r²SCAN+rVV10 run on HgPaSnI6 (P-31c) finished: max. atomic-sphere spin moment ms = 1.04 μB
r²SCAN run on HfFe2SiC (Cmcm) finished: max. atomic-sphere spin moment ms = 1.73 μB, stabilization energy of the best altermagnetic state over the best competing magnetic state = -46 meV per magnetic atom
r²SCAN+rVV10 run on Rb3TlNp2Se6 (C2/m) finished: max. atomic-sphere spin moment ms = 3.03 μB
r²SCAN run on V5Fe4Zn (P4/mmm) finished: max. atomic-sphere spin moment ms = 2.59 μB